Calculated properties

## a-InGaZnO₄ (cooling rate 3 K/ps), O atom (bonded to 2 Ga and 1 Zn; 3.14 Å from the defect) at an O vacancy holding one H (charge -1; as H on metal; the missing O was bonded to 1 In, 1 Ga and 1 Zn; nearest metals In at 1.7 Å, Ga at 1.8 Å, Zn at 2.1 Å, Zn at 2.8 Å and Ga at 3.1 Å)
DFT-r2SCAN results
remark: such values missed their lab check; a learned potential made the glass; metals trap two of the electrons, and in HSE06 such forms are almost never as stable as charge +1
¹⁷O C_Q: -4.60 MHz
quadrupole asymmetry parameter η: 0.52